crystal & case & theory & remark & ¹¹⁵In NMR quadrupolar coupling parameter C_Q [MHz] \\
\hline
InGaZnO$_{4}$ with an amorphous structure & In atom (bonded to 5 O; 2.95 Å from the defect) at an O vacancy holding two H (charge 0; as one H on metal and a hydroxyl; the missing O was bonded to 3 In; nearest metals In at 2.0 Å, In at 2.1 Å, In at 2.3 Å, Zn at 3.0 Å and Zn at 3.2 Å) & LAK on r²SCAN geometries & such values missed their lab check, which had only other elements; a learned potential made the glass; it may ionize in a larger cell; includes a lasting rearrangement of the glass & -260 \\